Simulation summary

Calculations on MnRuIrGe in #216 with PBEsol (remark: without LO-TO splitting) yield a highest-frequency Γ mode without LO–TO splitting of 253 1/cm. With PBEsol, we obtain for Ag2HgSiSeTe3 in #8 (remark: without LO-TO splitting) a highest-frequency Γ mode without LO–TO splitting of 380 1/cm. Calculations on CaLa2Cu3 in #123 with PBEsol (remark: without LO-TO splitting) yield a highest-frequency Γ mode without LO–TO splitting of 175 1/cm. Calculations on TiCo6Al5 in #65 with EAM (force field) (remark: without LO-TO splitting) yield a highest-frequency Γ mode without LO–TO splitting of 328 1/cm. With PET-OMat-S (machine-learned potential), we obtain for ScIrCoGa in #216 (remark: without LO-TO splitting) a highest-frequency Γ mode without LO–TO splitting of 275 1/cm. Calculations on MgTi2Mo in #123 with PBEsol (remark: without LO-TO splitting) yield a highest-frequency Γ mode without LO–TO splitting of 292 1/cm. Calculations on HfTi3Mn2 in #123 with PBEsol (remark: without LO-TO splitting) yield a highest-frequency Γ mode without LO–TO splitting of 334 1/cm. With PET-OMat-S (machine-learned potential), we obtain for InAl2NAs2 in #156 (remark: without LO-TO splitting) a highest-frequency Γ mode without LO–TO splitting of 665 1/cm. With PET-MAD-S 1.6 (machine-learned potential), we obtain for YRh2As2 in #129 (remark: without LO-TO splitting) a highest-frequency Γ mode without LO–TO splitting of 284 1/cm. With PET-OMat-S (machine-learned potential), we obtain for Zr6FeCo5 in Cmmm (remark: without LO-TO splitting) a highest-frequency Γ mode without LO–TO splitting of 237 1/cm. With SevenNet-0 (machine-learned potential), we obtain for Ba4Ag2O in #11 (remark: without LO-TO splitting) a highest-frequency Γ mode without LO–TO splitting of 305 1/cm. Calculations on CuZn2Al in #59 with PBEsol (remark: without LO-TO splitting) yield a highest-frequency Γ mode without LO–TO splitting of 278 1/cm. With rVV10, we obtain for CoAlCl6 in #5 (remark: without LO-TO splitting) a highest-frequency Γ mode without LO–TO splitting of 374 1/cm. With MACE-MPA-0 (machine-learned potential), we obtain for In2GaAsSb2 in #119 (remark: without LO-TO splitting) a highest-frequency Γ mode without LO–TO splitting of 200 1/cm. With PET-MAD-S 1.6 (machine-learned potential), we obtain for Mg3YCu3 in #176 (remark: without LO-TO splitting) a highest-frequency Γ mode without LO–TO splitting of 285 1/cm. With MEAM (force field), we obtain for Fe3Pt in #194 (remark: without LO-TO splitting) a highest-frequency Γ mode without LO–TO splitting of 245 1/cm. With PBEsol, we obtain for YNbSi in I4/mmm (remark: without LO-TO splitting) a highest-frequency Γ mode without LO–TO splitting of 300 1/cm. With PBEsol, we obtain for KNi2Sb2P2 in #71 (remark: without LO-TO splitting) a highest-frequency Γ mode without LO–TO splitting of 427 1/cm. Calculations on ScRuCoP2 in #119 with MACE-MPA-0 (machine-learned potential) (remark: without LO-TO splitting) yield a highest-frequency Γ mode without LO–TO splitting of 427 1/cm. Calculations on CaLa2Pt2 in #127 with MACE-MPA-0 (machine-learned potential) (remark: without LO-TO splitting) yield a highest-frequency Γ mode without LO–TO splitting of 155 1/cm. Calculations on Pd4Sn in #43 with PBEsol (remark: without LO-TO splitting) yield a highest-frequency Γ mode without LO–TO splitting of 212 1/cm. Calculations on MgSeO4 in #82 with PBEsol (remark: without LO-TO splitting) yield a highest-frequency Γ mode without LO–TO splitting of 886 1/cm. Calculations on Ni6Cu5Al in #71 with EAM (force field) (remark: without LO-TO splitting) yield a highest-frequency Γ mode without LO–TO splitting of 324 1/cm. With PBEsol, we obtain for CaAu2Al in #166 (remark: without LO-TO splitting) a highest-frequency Γ mode without LO–TO splitting of 278 1/cm.